Simulation summary

Task: estimate the r2SCAN+U result for a neutral oxygen vacancy defect in NaCa8SmTi10Si10O50 [P1] (at the O-rich extreme).
Answer: formation energy 5.5 eV